Calculated properties

## Ca₂RhAl intermetallic in #160, (112̄0) surface, d_slab = 4.2 Å
MVS results
remark: doubtful
D(E) averaged from about 0.2 eV below to about 0.2 eV above EF: 0.651 states/eV per atom

## MgGa₅ intermetallic in #12
r²SCAN results
D(E) averaged from about 0.2 eV below to about 0.2 eV above EF: 0.329 states/eV per atom

## LaPdGa2Si in Imm2, (100) surface, 8.4 Å film
HSE06 results
D(E) averaged from about 0.2 eV below to about 0.2 eV above EF: 0.372 states/eV per atom

## CaTl3 in Pm-3m, (111) surface, 5.5 Å film
PBEsol results
remark: doubtful
D(E) averaged from about 0.2 eV below to about 0.2 eV above EF: 0.507 states/eV per atom

## Ir₅Rh₄ intermetallic in #71, (010) surface, d_slab = 8.1 Å
r2SCAN+SOC results
D(E) averaged from about 0.2 eV below to about 0.2 eV above EF: 1.301 states/eV per atom

## yttrium indium nitride (Y₂InN) in #63
TM results
D(E) averaged from about 0.2 eV below to about 0.2 eV above EF: 0.693 states/eV per atom

## hafnium titanium nitride (Hf₂TiN) in #71, (010) surface, d_slab = 8.1 Å
r2SCAN+SOC results
D(E) averaged from about 0.2 eV below to about 0.2 eV above EF: 0.680 states/eV per atom

## lanthanum rhodium germanide (LaRh₄Ge₂) in #136, (100) surface, d_slab = 11.6 Å
r2SCAN+SOC results
D(E) averaged from about 0.2 eV below to about 0.2 eV above EF: 0.610 states/eV per atom

## Y₄AuAl₃ intermetallic in #123, (110) surface, d_slab = 10.1 Å
TM results
D(E) averaged from about 0.2 eV below to about 0.2 eV above EF: 0.684 states/eV per atom

## TaPt intermetallic in #51, (001) surface, d_slab = 14.9 Å
PBEsol results
D(E) averaged from about 0.2 eV below to about 0.2 eV above EF: 0.852 states/eV per atom

## WPtCu intermetallic in #129, (100) surface, d_slab = 6.9 Å
r²SCAN results
D(E) averaged from about 0.2 eV below to about 0.2 eV above EF: 0.622 states/eV per atom

## ZrAgAl intermetallic in #189, (101̄0) surface, d_slab = 17.6 Å
r²SCAN results
D(E) averaged from about 0.2 eV below to about 0.2 eV above EF: 0.659 states/eV per atom